At the r2SCAN+rVV10 level, a surface Rh atom (bonded to 9 Rh, and to Cl and Al of the adsorbate; 0.1 Å above the adsorbate-free surface's top heavy atom) beside intact adsorbed AlMe2Cl on clean Rh(111) (coverage 1.01 per nm²) (remark: partly dissociated, with a bond stretched by over 18%; at best metastable, as a reacted form is lower) shows a shortest bond length Rh-Rh of 2.67 Å, a longest bond length Rh-Rh of 2.76 Å, a bond length Rh-Cl (to the adsorbate) of 2.44 Å and a bond length Rh-Al (to the adsorbate) of 2.81 Å.